Simulation summary

Crystal, Symmetry, System, Functional, Remark, Surface energy [J m⁻²]
orthorhombic CrLiSiO4, "Pnma, no. 62", (010) surface plane, r²SCAN, -, 1.20
Li2Mg2Hg3Al2S9, P1, (10-1) surface, r2SCAN+rVV10, -, 0.67
trigonal cobalt telluride (CoTe3), "P-31m, no. 162", "(10-10) surface plane, NM calculation", r2SCAN+rVV10, -, 0.51
monoclinic titanium tantalum silicide (Ti3TaSi4), "Pm, no. 6", (001) surface plane, r²SCAN, -, 1.87
orthorhombic Mg-Pd compound MgPd4, "Cmmm, no. 65", (010) surface plane, r²SCAN, -, 1.60
hexagonal Nd3NaSiS7, "P6_3, no. 173", (20-21) surface plane, r²SCAN, -, 0.65
Ti2Cu2GeSi, Pmn21, (103) surface, r²SCAN, -, 1.90
cubic Ca-Pd-Ga compound CaPd2Ga, "Fm-3m, no. 225", (311) surface plane, r²SCAN, perhaps lowered by a distortion, 0.75
double perovskite BiNaCs2Br6, -, (111) surface plane, r2SCAN+rVV10, -, 0.24
orthorhombic HfAsN, "Cmcm, no. 63", (010) surface plane, r²SCAN, -, 0.66
monoclinic cadmium beryllium selenide (CdBe3Se4), "P2_1, no. 4", (40-1) surface plane, r2SCAN+rVV10, -, 0.56
tetragonal neodymium cobalt osmium silicide (NdCoOsSi2), "I-4m2, no. 119", "(105) surface plane, NM calculation", r²SCAN, -, 1.86